{"compound": "magnesium copper oxide (MgCuO3)", "space_group": "R-3, no. 148", "system": "(0001) face, d_slab = 9.1 Å", "method": "PET-OMat-S (machine-learned potential)", "surface energy [J/m2]": 0.68}
{"compound": "BiSb3Se2Te4", "space_group": "Cm, no. 8", "system": "(010) face, d_slab = 6.3 Å", "method": "DFT (PBE)", "surface energy [J/m2]": 0.28}
{"compound": "cesium niobium aluminum carbide (Cs3NbAl2C3)", "space_group": "P-62m, no. 189", "system": "(10-10) face, d_slab = 16.1 Å", "method": "DFT (PBE)", "remark": "doubtful: the cells may differ in a second way, such as a distortion that only some of them made, so their differences needn't come from the stated change", "surface energy [J/m2]": 0.00}
{"compound": "Ba2HF3", "space_group": "R3m", "system": "(11-20) surface, 8.7 Å film", "method": "PBE+D3(BJ)", "remark": "doubtful: it includes the strain energy of another functional's geometry", "surface energy [J/m2]": 0.60}
{"compound": "Ga2NAs", "space_group": "P3m1, no. 156", "system": "(11-20) face, d_slab = 3.6 Å", "method": "r2SCAN meta-GGA", "remark": "doubtful: it includes the strain energy of another functional's geometry", "surface energy [J/m2]": 0.11}
{"compound": "lutetium scandate", "space_group": "P3m1, no. 156", "system": "(11-20) face, d_slab = 3.4 Å", "method": "DFT-LDA", "surface energy [J/m2]": 1.56}
{"compound": "cadmium zinc selenide (CdZnSe2)", "space_group": "P3m1, no. 156", "system": "(11-20) face, d_slab = 8.3 Å", "method": "DFT (PBE)", "remark": "doubtful: it includes the strain energy of another functional's geometry", "surface energy [J/m2]": 0.20}
{"compound": "GaBSb2", "space_group": "P3m1, no. 156", "system": "(11-20) face, d_slab = 7.9 Å", "method": "DFT (PBEsol)", "surface energy [J/m2]": 0.45}
{"compound": "β-AlGaO3", "system": "(100) face, d_slab = 11.8 Å", "method": "DFT-LDA", "remark": "doubtful: it includes the strain energy of another functional's geometry", "surface energy [J/m2]": 0.86}
{"compound": "In2Bi", "space_group": "P-6m2", "system": "(11-20) surface, 5.4 Å film", "method": "r2SCAN meta-GGA", "remark": "doubtful: it includes the strain energy of another functional's geometry", "surface energy [J/m2]": 0.22}
{"compound": "In4GaAs2Bi3", "space_group": "I-4m2", "system": "(100) surface, 4.6 Å film", "method": "r2SCAN meta-GGA", "surface energy [J/m2]": 0.32}
{"compound": "indium gallium phosphide (InGa4P5)", "space_group": "Cm, no. 8", "system": "(010) face, d_slab = 5.8 Å", "method": "DFT-LDA", "remark": "doubtful: it includes the strain energy of another functional's geometry", "surface energy [J/m2]": 0.97}